Simulation summary

ωB97M-V/SMD//B3LYP-D4 with 12 explicit outer waters gives the [Ga(C3H7NO2)(OH)(H2O)4]2+ cation in aqueous media (octahedral, singlet, ligand bound by 1 carboxyl O, protonated at amine N; ligand, in any protonation state: β-alaninate) a total intrinsic atomic orbital (IAO) charge on the outer waters of 0.51 e.